Simulation summary

PdK4P2S8 (space group P-1), paired K-on-Pd and Pd-on-K antisites, charge: 0 / r2SCAN+rVV10 (remark: ends as another defect, in which an exchanged atom lies far from the site that it was given) / swap energy ΔE_swap for two nearby atoms 1.93 eV